Crystal	Symmetry	Case	Theory	Remark	ΔE_f [eV]
Cd3Hg2ZnS6	P3m1	neutral Hg-site vacancy (site 2 of 2), relative to the pure elements, supercell of 48 atoms	PBEsol	doubtful	2.3
Ta3AlB8	P6/mmm	neutral Al vacancy, 48-atom cell, from the pure elements	MACE-MPA-0 (machine-learned potential)	-	0.3
Zn4Se3Te	Amm2	neutral antisite Te on the Se sublattice (site 1 of 2), relative to the pure elements, supercell of 32 atoms	HSE06	doubtful: it includes the strain energy of another functional's geometry	0.7
HfRh3Ge2	P63/mmc	neutral Rh interstitial, 36-atom cell, from the pure elements	r2SCAN	-	1.9
ZrTi4NbN6	P3m1	neutral Nb vacancy, 48-atom cell, from the pure elements	r2SCAN	-	1.1
PdCuGaO4	Imma	neutral Ga-site vacancy, relative to the pure elements, supercell of 28 atoms	LDA	doubtful: it includes the strain energy of another functional's geometry	6.4
Ba2MgZn3Al4	P-4m2	neutral Al interstitial, 30-atom cell, from the pure elements	PBEsol	-	0.3
Sn3GeSi6	Cm	neutral Sn vacancy (site 1 of 3), 30-atom cell, from the pure elements	r2SCAN	-	3.1